DFT results

At the PET-OMAD-S (machine-learned potential) level, monoclinic Sc3GaSe4Te2 (space group C2, No. 5) shows a K0 of 39 GPa.